Calculations on sulfur-substituted Zn0.67Mg0.33O in the wurtzite structure at an anion-site concentration of 4.17% (zero external stress, random alloy modelled by one Zn32Mg16O46S2 SQS) with r²SCAN (remark: not checked against measurements) yield a static dielectric constant in the c-plane, strain-clamped of 7.49 and a static dielectric constant parallel to c at constant strain, ε_∥^S of 8.56. With r2SCAN+rVV10 on rescaled PBEsol geometries, we obtain for the (100) surface of Ir (Fm-3m) (unreconstructed) (remark: not checked against measurements) a surface energy of 3.53 J/m2. Calculations on the removal of one surface atom as TiCl4(g) on originally bare rutile-type TiO2(110) slab with 2.6 O nm⁻² removed and 2 Cl added in place of each (surface unit cell of 1.15 nm²) with HSE06//r2SCAN+rVV10 (remark: not checked against measurements; a rebuilt layer, which a real surface needn't reach; an upper bound; sensitive to the slab's thickness) yield an E_rem, lowest value among the sites found, any ligands sourced from the surface of 2.95 eV. With ωB97M-V//r2SCAN+rVV10, we obtain for the reaction O-H* + O-SiMe2(NMe2)* → (O)2SiMe2* + HNMe2 (later ligand exchange; following O-H* + SiMe2(NMe2)2 → O-SiMe2(NMe2)* + HNMe2; the grafted Si is bonded to one O of the surface) on amorphous SiO2 with 4.1 OH per nm² (1.45 nm² cell) (remark: r2SCAN+rVV10 missed its lab check on barriers; a lower path may exist; one patch of a glass that a learned potential made) an activation energy E_a of 0.81 eV and a reverse activation energy from the adsorbed products of 0.99 eV. With transition-state theory on rev-vdW-DF2//r2SCAN+rVV10, we obtain for the reaction MoCp2H2 → MoH2(C5H5)* + C5H5* (MoCp2H2 = bis(cyclopentadienyl)dihydridomolybdenum) at a full inhibitor layer of acetylacetone (enol) (bound by Hacac → C5H7O2* + ½ H2; 3.4 per nm²), less one molecule per cell, on bare (100) face of TiN (lateral cell area 1.78 nm², under 10 Pa of gas) (remark: not checked against measurements; a structure isn't fully relaxed; from a constrained structure, not a true saddle; its electronic state is in doubt; the final products' energy is unknown; with estimated vibrations) a log10 of the net rate per site in s⁻¹ at 150 °C, ignoring competing reactions of -42.3, a log10 of the net rate per site in s⁻¹ at 250 °C, ignoring competing reactions of -34.3 and a log10 of the net rate per site in s⁻¹ at 350 °C, ignoring competing reactions of -28.9. With HSE06, we obtain for the Al_Si-H_i complex in β-silicon nitride (P6_3/m) (most stable geometry for each charge state) (remark: not checked against measurements) a lowest principal elastic dipole moment at charge 0 (positive sign: defect expands the lattice) of 7.9 eV, a P_2 (q = 0), elastic dipole tensor eigenvalue with P_1 ≤ P_2 ≤ P_3 (positive for expansion) of 10.7 eV and a P_1 in the 0 charge state (elastic dipole principal values ordered P_1 ≥ P_2 ≥ P_3, positive for dilatation of the crystal) of 10.9 eV. Calculations on an isolated pair of neutral Be and Ir atoms (lowest electronic state found, head-on collision, by centre-of-mass energy) with scalar-relativistic Hartree-Fock (remark: not checked against measurements; lacks spin-orbit coupling, which matters here) yield an internuclear separation at closest approach for E = 3 eV of 1.483 Å, an internuclear separation at closest approach for E = 10 eV of 1.277 Å, an internuclear separation at closest approach for E = 30 eV of 1.046 Å and an internuclear separation at closest approach for E = 100 eV of 0.795 Å. With r²SCAN, we obtain for HfO2:Ce (antipolar Pbca, 6.25% of cation sites, adjacent cation planes ⊥ polar-phase b filled sequentially) (no external stress, supercell composition Hf30Ce2O64) a minimum pseudocubic lattice parameter of 5.037 Å, a median of the three pseudocubic lattice parameters of 5.088 Å and a long-axis lattice parameter of the pseudocubic cell of 5.250 Å. With PBEsol (partly with r2SCAN force constants) + T-matrix and Boltzmann transport, we obtain for Ru_Ga in gallium nitride (defects of charge +1 at 1×10²⁰ cm⁻³, no scattering by free electrons or holes, mean over crystal directions) (remark: the same calculation in r2SCAN missed its lab check on dopants that give free carriers; the defect's scattering is probably a little low; from a small supercell, whose images affect the defect strongly) a κ_L (300 K, defect IFC perturbation only) of 157 W/m·K. With r²SCAN, we obtain for the P6₃mc phase of GaN with 2.08% of its gallium atoms replaced by silicon (9.2×10²⁰ cm⁻³) (periodic dopants in the neutral charge state, lattice vectors of the r2SCAN-relaxed undoped host, spin-orbit effects omitted) (remark: the same calculation in HSE06 missed its lab check) an optical effective mass along the c axis (undoped host, rigid bands, same electron concentration) of 0.389 m₀ and an optical effective mass perpendicular to the c axis (undoped host, rigid bands, same electron concentration) of 0.437 m₀. Calculations on Sb on In's site in zinc-blende InP (F-43m) (charge +2) with GGA-PBEsol yield an onsite force constant Φ_ii of the antimony atom along any direction of 11.1 eV/Å². With r2SCAN+rVV10, we obtain for free-standing h-BN monolayer with one B vacancy and one Pt adatom, at 4% biaxial tensile strain (remark: this method missed its lab check) a binding energy at the most stable site, relative to the free atom (positive = bound) of 7.36 eV, a transition-state energy relative to the isolated atom, for passage through the sheet of -6.63 eV, an energy change on moving one Pt atom from the bulk to its most stable site of -1.25 eV, a relative energy of the pass-through transition state (zero: Pt atom in its bulk) of -0.52 eV, an energy at the most stable site relative to an adatom on the pristine sheet of -5.35 eV and an E_TS for penetration vs. adatom on the pristine sheet of -4.62 eV. Calculations on wurtzite GaN with Ca on 8.33% of the cation sites and Ti on 8.33% of the cation sites (stress-free, one quasi-random Ga40Ca4Ti4N48 cell, single domain) with GGA-PBEsol (remark: not checked against measurements) yield a piezoelectric tensor component e33 of 1.15 C/m², a piezoelectric tensor component e31 of -0.33 C/m², a piezoelectric tensor component e15 of -0.28 C/m² and a substrate-clamped piezoelectric coefficient (e31,f) of -0.74 C/m². With HSE06, we obtain for N on O's site in rutile GeO2 (P42/mnm) (charge 0, spin 1/2, about C2v symmetry, nucleus: Ge with 5 O at 1.86 to 1.92 Å and 1 N at 1.91 Å, 1.91 Å from the atom with the most spin, mean of 2 alike) a C_Q(⁷³Ge) of 33.6 MHz, a quadrupole asymmetry parameter of 0.52, a net unpaired spin inside the atomic Voronoi polyhedron of -0.006 electrons, a spin-up minus spin-down s occupation in the atom's PAW sphere of -0.006 electrons, a net p-electron spin within the atom's projector augmented-wave sphere of -0.009 electrons and a d-orbital spin population in the atom's PAW sphere of 0.002 electrons. With ωB97M-V//PBE0-D3(BJ), we obtain for the gas-phase reaction Cr(vtms)(CO)5 → Cr(vtms)(CO)4 + CO (vtms: vinyltrimethylsilane) (remark: this method missed its lab check) a bond dissociation energy at 298 K (as an enthalpy) of 113.8 kJ/mol, a reaction Gibbs energy, Δ_rG, at T = 298 K and p = 1 bar of 69 kJ/mol, a reaction Gibbs energy, Δ_rG, at T = 500 K and p = 1 bar of 38 kJ/mol and a reaction Gibbs energy, Δ_rG, at T = 700 K and p = 1 bar of 7 kJ/mol. With r²SCAN, we obtain for a Ga atom (with a share of the trapped electrons; neighbours O at 1.84, 1.88 and 1.98 Å; nearest metal In at 2.65 Å; 2.17 Å from the defect) at an O vacancy holding one H (charge -1; as H on metal; the missing O was bonded to 3 In and 1 Ga; nearest metals Ga at 2.0 Å, Ga at 2.2 Å, In at 2.3 Å, In at 2.3 Å and In at 2.9 Å) in am-InGaZnO4 (remark: a learned potential made the glass; metals trap two of the electrons, and in HSE06 such forms are almost never as stable as charge +1; includes a lasting rearrangement of the glass) an excess s-electron population in the atomic sphere over that of the same atom in the absence of the defect of 0.16. With transition-state theory on optB88-vdW//r2SCAN+rVV10, we obtain for the reaction O-H* + SiHCl3 → O-SiHCl2* + HCl on amorphous Al2O3 surface bearing 7.2 OH groups per nm² (lateral cell area 1.11 nm², under 10 Pa of gas) (remark: r2SCAN+rVV10 missed its lab check on sticking probabilities; includes a surface proton's move; one patch of a glass that a learned potential made; other bonds change too; the slab has a lower form) an activation energy for reaction out of the adsorbed state from the Arrhenius equation at 250 °C of 0.13 eV and a log10 of the surface reaction rate constant relative to the adsorbed state, k in s⁻¹, T = 250 °C of 11.6. Calculations on an O vacancy holding one H in amorphous In-Ga oxide (In:Ga = 2:1) (charge +1, with H bonded to Ga at 1.66 Å, In at 2.03 Å, and 2.50 Å from the nearest O) with r²SCAN (remark: a learned potential made the glass; this method's wavenumbers just missed their lab check) yield a highest harmonic vibrational frequency of H of 1528 cm⁻¹ and a H Bader charge of -0.48 e. Calculations on an intermediate of the gas-phase oxidative addition Ru(cymene) + H2 → RuH2(cymene) (triplet, with both the old and the new bonds; cymene: p-cymene) with r2SCAN-D4//ωB97X-D3(BJ) (ωB97X-V for some structures) (remark: not checked against measurements) yield an enthalpy change from the free reactants at 298 K of -103.3 kJ/mol. With r2SCAN+rVV10, we obtain for the reaction Si-F + HBr → Si-Br + HF of one molecule with one Si-F bond in fluorosilicate glass (SiOF) with 7% F (modelled as Si36F8O68) (mean over 3 typical bonds) (remark: barely checked against measurements; the glass is a bond-switching model; probably about 0.2 eV too low, to judge by coupled cluster on molecules) a transition state energy E_TS (referenced to the free gas and pristine glass) of 1.62 eV and an activation barrier ΔE‡ referenced to the molecule's most stable precursor state at the bond of 1.94 eV. Calculations on an interstitial Co solute atom in hydrogen-containing amorphous silicon nitride (SiN:H, 20% H) (charge state +2, averaged over the lowest-energy site in each cell) with r²SCAN (remark: this method missed its lab check; the glass is a bond-switching model; the guest binds to a flaw of the glass in some cells) yield a d_NN of Co of 1.74 Å. Calculations on C at the coincidence interface of Cu(111) with Ti-terminated TiN(111) (one solute atom per 0.66 nm², matched at 4:3 surface cells, rotated by 30°, TiN strained by -2.4% and -2.4%) with r²SCAN (remark: this method missed its lab check; an idealized interface, with no sites tried inside the TiN; the conductor would break within itself first) yield a solute-induced change in the work of separation per solute atom in the Rice-Wang model, solute on the Cu side after fracture (negative = embrittling) of 2.07 eV and a segregation-induced change in ideal work of fracture per unit area, solute ending up on the Cu fracture surface of 0.50 J/m2. Calculations on the gas-phase reaction CdEt → Cd + Et with a collision-limit estimate on r2SCAN-D4//PBE0-D3(BJ) (remark: not checked against measurements) yield an upper-bound log10 k(p→∞) at 200 °C, with k in s⁻¹ of 12.6. With r2SCAN + Landauer transport, we obtain for the 61° (-7 -1 2)/(-5 3 2) asymmetric grain boundary in MnP-type RhSi (remark: this method missed its lab check on pure metals' clean boundaries; a lower structure may exist; sensitive to the cell, as the crystal has few channels) a specific resistance of 10.0 fΩ m², an average electron reflection coefficient, incident from the (-7 -1 2) grain of 61.0 %, an average electron reflection coefficient, incident from the (-5 3 2) grain of 75.1 % and a ballistic Landauer conductance per unit area of 0.06777 ×10¹⁵ S/m².